Computed values

Crystal & System & Functional & Result \\
\hline
reactant complex of the gas-phase abstraction Ir(EtCp)(cod) + CH3 → Ir(cyclo[C(CH2CH2)CHCHCHCH])(cod) + CH4 & doublet; cod: 1,5-cyclooctadiene & ωB97X-D3(BJ) & C–H distance (bond broken in the reaction) 1.10 angstrom; Mayer bond order for the carbon–hydrogen bond that undergoes cleavage in the reaction 0.97; C–H separation for the bond created by the reaction 5.72 angstrom; MBO of the C–H bond that forms in the reaction 0.00 \\
reactant complex of the gas-phase abstraction Rh(C2H4)2(acac) + CH3 → Rh(CH3C(O)CHC(CH2)O)(C2H4)2 + CH4 & doublet; acac: acetylacetonate & ωB97X-D3(BJ) & C–H distance (bond broken in the reaction) 1.10 angstrom; Mayer bond order for the carbon–hydrogen bond that undergoes cleavage in the reaction 0.95; C–H separation for the bond created by the reaction 4.50 angstrom; MBO of the C–H bond that forms in the reaction 0.00 \\
prereactive complex in the gas-phase abstraction reaction of H atoms with Zn(CH$_3$)$_2$ forming Zn(CH$_2$)(CH$_3$) and H$_2$ & spin doublet & ωB97X-D3(BJ) & C–H distance (bond broken in the reaction) 1.09 angstrom; Mayer bond order for the carbon–hydrogen bond that undergoes cleavage in the reaction 0.97; H–H distance (bond formed in the reaction) 3.09 angstrom; Mayer bond index for the H-H bond formed by the reaction 0.00 \\
gas-phase abstraction Ru(EtCp)2 + H → Ru(cyclo[C(CH2CH2)CHCHCHCH])(EtCp) + H2 & - & ωB97X-D3(BJ) & distance between the C and H atoms of the reacting bond in the first reactant 1.10 angstrom; MBO of the reacting C–H bond in reactant 1 0.97; Hirshfeld stockholder charge of the first reactant's ruthenium atom 0.30 e; q$_{Hirshfeld}$(C) at the reaction site in the first reactant -0.12 e \\
transition state of the gas-phase abstraction Cu(acac)2 + CH3 → Cu(CH3C(O)CHC(CH2)O)(acac) + CH4 & triplet path; acac: acetylacetonate & ωB97X-D3(BJ) & interatomic distance R(C-H) of the cleaving bond 1.29 angstrom; C-H Mayer bond order (breaking bond) 0.56; length of the developing carbon–hydrogen bond 1.40 angstrom; MBO(C···H) for the bond being formed 0.49 \\
transition state of the gas-phase abstraction Ir(acac)(CO)2 + Cl → Ir(CH3C(O)CHC(CH2)O)(CO)2 + HCl & doublet path; acac: acetylacetonate & ωB97X-D3(BJ) & interatomic distance R(C-H) of the cleaving bond 1.32 angstrom; C-H Mayer bond order (breaking bond) 0.49; length of the developing chlorine–hydrogen bond 1.51 angstrom; MBO(Cl···H) for the bond being formed 0.54 \\
gas-phase oxidative addition Ir(MeCp) + CH4 → IrH(MeCp)(CH3) & - & ωB97X-D3(BJ) & r(C···H) in the product (cleaved bond) 2.48 angstrom; Mayer bond order of the broken C-H bond in the product 0.03; length of the newly formed Ir–C bond in the product 2.05 angstrom; Mayer bond order (MBO) of the newly formed Ir–C bond in the product 0.97; length of the newly formed Ir–H bond in the product 1.61 angstrom; Mayer bond order (MBO) of the newly formed Ir–H bond in the product 0.94 \\
reactant complex for gas-phase abstraction from Al(CH$_3$)$_2$Cl by CH$_3$ to give Al(CH$_2$)(CH$_3$)Cl and CH$_4$ & spin doublet & ωB97X-D3(BJ) & C–H distance (bond broken in the reaction) 1.10 angstrom; Mayer bond order for the carbon–hydrogen bond that undergoes cleavage in the reaction 0.93; C–H separation for the bond created by the reaction 3.37 angstrom; MBO of the C–H bond that forms in the reaction 0.00 \\
transition state of the gas-phase abstraction Ru(chd)(CO)3 + NH2 → Ru(cyclo[CH2CHCHCHCHCH])(CO)3 + NH3 & doublet path; chd: 1,3-cyclohexadiene & ωB97X-D3(BJ) & interatomic distance R(C-H) of the cleaving bond 1.25 angstrom; C-H Mayer bond order (breaking bond) 0.60; length of the developing nitrogen–hydrogen bond 1.38 angstrom; MBO(N···H) for the bond being formed 0.45 \\
the transition state of the gas-phase abstraction Ru(EtCp)2 + OH → Ru(cyclo[C(CH2CH2)CHCHCHCH])(EtCp) + H2O & doublet path & ωB97X-D3(BJ) & interatomic distance R(C-H) of the cleaving bond 1.21 angstrom; C-H Mayer bond order (breaking bond) 0.69; length of the developing oxygen–hydrogen bond 1.32 angstrom; MBO(O···H) for the bond being formed 0.38 \\
transition state of the gas-phase abstraction Ru(EtCp)(dmpd) + H → Ru(cyclo[C(CHCH3)CHCHCHCH])(dmpd) + H2 & doublet path; dmpd: 2,4-dimethylpentadienyl & ωB97X-D3(BJ) & interatomic distance R(C-H) of the cleaving bond 1.28 angstrom; C-H Mayer bond order (breaking bond) 0.55; d(H–H) of the forming bond 1.00 angstrom; MBO of the forming H–H bond 0.41 \\
gas-phase abstraction Ir(EtCp)(chd) + CH3 → Ir(cyclo[C(CHCH3)CHCHCHCH])(chd) + CH4 & chd: 1,3-cyclohexadiene & ωB97X-D3(BJ) & distance between the C and H atoms of the reacting bond in the first reactant 1.10 angstrom; MBO of the reacting C–H bond in reactant 1 0.94; Hirshfeld stockholder charge of the first reactant's iridium atom 0.15 e; q$_{Hirshfeld}$(C) at the reaction site in the first reactant -0.07 e \\
gaseous CHBr3⁻ & doublet, anion of: tribromomethane & ωB97X-D3(BJ) & d(C–H) 1.080 angstrom; shortest centre–ligand C–Br bond distance 1.902 angstrom; max. central atom-ligand distance d(C-Br) 2.712 angstrom; smallest ∠(Br–C–Br) 114 degrees; maximum bond angle θ(Br-C-Br) 115 degrees; smallest angle between C–Br and C–H bonds at the same C atom 90 degrees \\
gas-phase abstraction Si(CH3)3(N(CH3)2) + H → Si(CH3)3(N(CH2)(CH3)) + H2 & - & ωB97X-D3(BJ) & distance between the C and H atoms of the reacting bond in the first reactant 1.10 angstrom; MBO of the reacting C–H bond in reactant 1 0.96; q$_{Hirshfeld}$(C) at the reaction site in the first reactant -0.07 e \\
reactant complex of the gas-phase abstraction Ti(N(CH3)2)4 + OH → Ti(CH3NCH2)(N(CH3)2)3 + H2O & spin doublet & ωB97X-D3(BJ) & C–H distance (bond broken in the reaction) 1.10 angstrom; Mayer bond order for the carbon–hydrogen bond that undergoes cleavage in the reaction 0.94; O–H separation for the bond created by the reaction 2.33 angstrom; MBO of the O–H bond that forms in the reaction 0.00 \\
gaseous CH3NHCN & - & PBE0-D3(BJ) & C–H distance 1.09 angstrom; shortest C-N distance 1.160 angstrom; largest C-N bond distance 1.46 angstrom; N–H distance 1.01 angstrom \\